Simulation summary

Crystal; Space group; Case; Method; Remark; Result
Ga-doped, O-deficient anatase TiO2 (2 Ga_Ti + 1 V_O in 8 f.u.); -; stress-free C2/m cell, most stable atomic arrangement found; r2SCAN+rVV10; "not checked against measurements; the anatase cell is probably only metastable"; "mean bond length of Ga 1.904 Å; effective coordination number of Ga 4.7; mean bond length of Ti 1.919 Å; effective coordination number of Ti 5.4"
orthorhombic PtF6; -; -; RPBE//rev-vdW-DF2; "not checked against measurements; open d shells are described poorly without a U"; harmonic enthalpy of formation at 298 K (from solid Pt and F2 gas at 1 bar) -1.036 eV/atom
gaseous CBr⁻; -; anion of: bromomethylidyne radical; ωB97M-V//ωB97X-D3(BJ); -; ground-state spin multiplicity 3
amorphous phase of In-Ga-Zn-O with 2:1:1 cation stoichiometry; -; "O atom (bonded to 1 In and 2 Ga; 1.80 Å from the defect) at interstitial H (charge +1; as a hydroxyl; nearest metals In at 2.6 Å, Ga at 2.6 Å, In at 2.6 Å, Ga at 2.6 Å and In at 2.9 Å)"; r2SCAN; "such values missed their lab check; a learned potential made the glass; includes a lasting rearrangement of the glass"; "quadrupole coupling C_Q of ¹⁷O 4.42 MHz; field-gradient asymmetry η 0.49"
single interstitial Al atom in a-CaMgSi2O6; -; q = +1 e, Fermi level in mid-gap, arithmetic mean over the global-minimum sites of the cells; PBEsol on r2SCAN geometries; "not checked against measurements; a learned potential made the glass"; "solution energy (against bulk Al) -0.95 eV; solution energy (against a free Al atom) -4.76 eV"
clean RuAl(110) slab; -; "Cl atom (bonded to Sn, and to Ru of the surface; Cl-Sn 2.78 Å, Cl-surface Ru 2.40 Å) of intact adsorbed SnCl4, θ = 1.00 nm⁻²"; PBEsol ΔSCF on r2SCAN+rVV10 geometries; "not checked against measurements; partly dissociated, with a bond stretched by over 18%; at best metastable, as a reacted form is lower"; core-level Cl 2p3/2 binding-energy shift (relative to Cl bonded to Sn in gaseous SnCl4, after adding the adsorbate-free surface's work function) -3.73 eV
the gas-phase dissociation LaH(vinyl)2 → LaH(vinyl) + C2H3; -; -; PBE0-D3(BJ)//ωB97X-D3(BJ); not checked against measurements; bond dissociation energy at 0 K 3.24 eV
O vacancy with added S near the amorphous Al2O3/amorphous InGaZnO4 interface; -; 0.4 Å from interface 2 on the amorphous Al2O3 side; HSE06; "one site in one model; the defect moves or rebonds away from this site; this method missed its lab check"; isotropic S-33 hyperfine coupling of the atom with the most spin (charge state +3) 19.2 MHz
SiGe (F-43m) at a substitutional Sb doping level of 7.3×10²⁰ cm⁻³ (Si-site dopant fraction x = 3.12%); -; non-SOC calculation, ordered alloy host at its undoped r2SCAN lattice constants, periodic neutral impurity array; HSE06 on r2SCAN geometries; not checked against measurements; dopant scattering potential for electrons (rms matrix element times cell volume, between states 0.57 Å⁻¹ apart and 0.04 eV from the band edge) 6 eV Å³
amorphous HfSiO4; -; one triplet O2 molecule, at one cell's lowest site, centred 3.04 Å from the nearest atom of the undisturbed glass, closest contact O to O 2.94 Å; r2SCAN on r2SCAN+rVV10 geometries; "not checked against measurements; a learned potential made the glass; the search can miss sites where the gas takes an electron or reacts"; solution energy (from the free gas, negative if bound) -0.12 eV
an isolated pair of neutral Rb and Y atoms; -; lowest electronic state found, head-on collision, by centre-of-mass energy; scalar-relativistic LDA; not checked against measurements; "distance of closest approach (at 1 eV) 2.394 Å; distance of closest approach (at 3 eV) 2.137 Å; distance of closest approach (at 10 eV) 1.820 Å; distance of closest approach (at 30 eV) 1.513 Å; distance of closest approach (at 100 eV) 1.183 Å; distance of closest approach (at 300 eV) 0.898 Å"
N,N'-dimethyl-2,4-pentanediimine (enamine) adsorbed on bare Cu(111); -; molecular adsorbate, areal density 1.14 nm⁻²; r2SCAN+rVV10; this method missed its lab check; adsorption energy (negative if bound) -1.48 eV
a-Si3N4 slab terminated by NH2 (4.3 nm⁻²) and NH (4.3 nm⁻²); -; "Mo(CO)6 adsorbed on a full inhibitor layer of HCOOH (bound by HCOOH + NH2* → CHO2* + NH3; 4.3 per nm²), less one molecule per cell,, supercell area 1.16 nm², p_gas = 10 Pa"; transition-state theory on r2SCAN+rVV10; "not checked against measurements; one patch of a glass that a learned potential made; the slab has a lower form; with estimated vibrations"; log10 of the equilibrium fractional coverage by the intact molecule, ignoring reactions (250 °C) -6.9
amorphous In-Zn mixed oxide with a molar In-to-Zn ratio of 1:1; -; "Zn atom (bonded to 5 O; 2.48 Å from the defect) at interstitial H (charge +1; as a hydroxyl; nearest metals Zn at 2.3 Å, Zn at 2.5 Å, In at 2.7 Å, Zn at 2.7 Å and In at 2.9 Å)"; r2SCAN; "such values missed their lab check; a learned potential made the glass; includes a lasting rearrangement of the glass"; "quadrupole coupling C_Q of ⁶⁷Zn 17.2 MHz; field-gradient asymmetry η 0.63"
an O vacancy near the interface of amorphous HfO2 on amorphous In2O3; -; 0.0 Å into the amorphous HfO2 from interface 1, total charge +2, reaction: H in the O vacancy + H on a nearby anion → the vacancy + H2; r2SCAN + harmonic transition-state theory; "one path at one site in one model; an end point may not be fully relaxed; may include a change elsewhere in the stack; only H's modes are counted; no tunnelling; not checked against measurements"; "kinetic isotope effect on the reverse rate, hydrogen over deuterium (at 125 °C) 2.2; kinetic isotope effect on the reverse rate, hydrogen over deuterium (at 400 °C) 2.0"
the first transition state in the aqueous cleavage of the Si-Si bond of Si(SiH3)(CH3)(OH)-SiH3 (a cluster model of silicon with carbon) by OH⁻; -; "3 further explicit waters, etchant at 1 mol/L, associative path; at this point: Si-O forms and H transfer"; ωB97M-V/SMD//B3LYP-D4; -; "Si-Si Wiberg bond order (bond to the leaving group) 0.94; intrinsic atomic orbital charge on the central Si 0.91 e; intrinsic atomic orbital charge on the leaving Si 0.34 e; Si-O Wiberg bond order (forming bond) 0.06"
single interstitial Ir atom in a-Ta4N5; -; seeded in the largest open-volume sites and relaxed, site-averaged; r2SCAN; "not checked against measurements; a learned potential made the glass; the glass settled further at some sites"; solution energy (against bulk Ir) 0.85 eV
ZnF2(110) facet; -; reaction Zn* + 2 F* + 2 SiBr4(g) → Zn vacancy + ZnBr2(g) + 2 SiFBr3(g) at a top Zn atom (originally bonded to 5 F), simulation cell with a 1.65 nm² cross-section parallel to the surface; rev-vdW-DF2//r2SCAN+rVV10; r2SCAN+rVV10 missed its lab check on which materials etch; overall reaction energy per atom removed 0.60 eV
amorphous HfO2 with 6.7 OH per nm²; -; "reaction O-H* + HfCp2Me2 → O-Hf(C5H5)2Me* + CH4 (HfCp2Me2 = bis(cyclopentadienyl)dimethylhafnium) at a full inhibitor layer of butanethiol (bound by BuSH + OH* → C4H9S* + H2O; 3.3 per nm²), less one molecule per cell,, 1.19 nm² cell"; ωB97M-V//r2SCAN+rVV10; "not checked against measurements; one patch of a glass that a learned potential made"; "reaction energy (from the separated reactants to the adsorbed products) -2.75 eV; reaction energy (from the separated reactants to the separated products) -2.58 eV"
dissociative electron attachment to gas-phase SI producing S⁻ and I; -; -; ωB97M-V//ωB97X-D3(BJ); not checked against measurements; thermochemical threshold energy at 0 K 0.03 eV
Mo; #229; uniaxial deformation normal to the (111) planes, Poisson effect suppressed; r2SCAN; -; "volume change (at 1.2% tensile strain) 1.2 %; volume change (at 3% tensile strain) 3.0 %; volume change (at 6% tensile strain) 6.0 %; volume change (at 9% tensile strain) 9.0 %; volume change (at 12% tensile strain) 12.0 %"
amorphous Al2O3 with 7.2 OH per 100 Å² of surface; -; inhibitor layer of 1,3-dimethylimidazol-2-ylidene (bound by IMe → IMe*), cell footprint 1.11 nm²; r2SCAN+rVV10; "this method missed its lab check on layers' densities and losses; one more molecule would fit; one patch of a glass that a learned potential made; the slab has a lower form"; "reaction energy per added molecule (from 0 to 0.9 per nm²) -1.89 eV; reaction energy per added molecule (from 0.9 to 1.8 per nm²) -0.76 eV"
thermal ALD of NiSi2 on Si-terminated NiSi2(111) using Ni(Me-amd)2 followed by SiHCl3 and then H2; -; doses: 10 Pa for 2 s then 100 Pa for 10 s then 100 Pa for 10 s, with 5 s purges, Me-amd: N,N'-dimethylacetamidinate; a mean-field microkinetic model on r2SCAN+rVV10//rev-vdW-DF2 (worse than guessing on published processes); "this model missed its lab check; growth from the precursor alone may be false; the precursor already loosens a ligand as it lands; the model has no sink for the precursor's carbon, so any that stays limits growth; saturation is unsure, as dense layers rebuild the surface; unlimited, CVD-like growth from an endless supply of gas, off the film's composition, with solid C favoured"; "net Ni growth per cycle (400 °C) 1.7 atoms/nm²; net Si growth per cycle (400 °C) 0.36 atoms/nm²"
*MoF5 → *MoF4 + *F on Mo5Si3(110) (Si-terminated); -; -; r2SCAN+rVV10//rev-vdW-DF2; "the same calculation in rev-vdW-DF2 missed its lab check; it probably has a faster way to split"; "activation barrier from the adsorbed reactant 0.06 eV; energy of the transition state relative to the gas-phase reactant -2.80 eV"